Calculated properties

Sb substituting for P in Sc6P2S3O [P-1] (1 in 6) was studied in PBEsol, where its ΔE_sub equals 2.39 eV.